Simulation summary

According to rev-vdW-DF2//r2SCAN+rVV10, the etch step (*Si)3Si• + FNO(g) → (*Si)3SiF + NO(g) (the dangling bond taking F from FNO) on Si(111), with one F on each top Si atom (1.15 nm² cell) (remark: r2SCAN+rVV10 missed its lab check on barriers; no saddle was found; semilocal DFT tends to lower or remove radicals' barriers) has an overall activation energy with desorption included, taken as the largest climb from any state to a later one of 0.15 eV.